DFT results

Q: What does DD-RSH-CAM give for barium incorporated on the cadmium sublattice (BaCd) in cubic CdTe?
A: The distance from the Ba atom to its nearest neighbour, Te (charge +2) is 3.42 Å, the displacement of the Ba atom from the lattice site (charge +2) is 1.49 Å, the distance from the Ba atom to its nearest neighbour, Te (charge 0) is 3.19 Å and the displacement of the Ba atom from the lattice site (charge 0) is 1.67 Å.